compound, space group, case, method, remark, result
"hydroxylated α-Al2O3(0001), with 15.3 bridging OH per nm²", -, "C atom (in C3H8AlO2; bonded to H, O and 2 C) of the adsorbed product of the step O-AlMe(OiPr)* + H2O → O-Al(OH)(OiPr)* + CH4 (earlier: AlMe2(OiPr) monomer binds at O-H and loses Me as CH4), coverage 0.73 per nm²", r2SCAN ΔSCF on r2SCAN+rVV10 geometries, not checked against measurements; the product may have lower forms, "C 1s binding energy shift relative to C bonded to H, O and 2 C in gas-phase AlMe2(OiPr) -1.59 eV; initial-state part of the C 1s shift (relative to C bonded to H, O and 2 C in gaseous AlMe2(OiPr)) -0.82 eV"
amorphous In-Ga-O with In:Ga = 1:2, -, "O atom (bonded to 3 In and 1 Ga; 3.24 Å from the defect) at an O vacancy holding one H (charge +1; as H on metal; the missing O was bonded to 1 In and 2 Ga; nearest metals Ga at 1.7 Å, In at 2.2 Å, Ga at 2.4 Å, In at 3.2 Å and Ga at 3.6 Å)", HSE06 on r2SCAN geometries, such values missed their lab check; a learned potential made the glass, C_Q(¹⁷O) 2.94 MHz
a free-standing (-111) film of 6 cation layers cut from monoclinic (P21/c) Hf0.5Zr0.5O2, -, "Hf and Zr in alternate planes, with 2 H2O taken up on each face, doped with 2 N for O and 1 O vacancy per 44 Å² cell, dopants in the outermost cation layer at the face with the higher vacuum level before doping", r2SCAN+rVV10, this method missed its lab check, "segregation energy (mid-slab reference, negative values favourable) -2.077 eV per N"
Fe, "Im-3m, no. 229", "B trapped at a vacancy, FM order, CN(B–Fe) = 14", RPBE, "rough, from a coarse k-mesh", relaxation volume -3.5 Å^3